Computed values

[B3LYP-D4/C-PCM] first transition state in the aqueous oxidation of the Ge-Si bond of Ge(GeH3)(SiH3)(OH)-SiH3 (a cluster model of SiGe) by HO2⁻, 3 further explicit waters, etchant at 1 mol/L, multistep oxidation; at this point: Si-O forms: distance between the central Ge and the leaving Si = 2.403 Å, magnitude of the imaginary frequency ν‡ = 35 cm⁻¹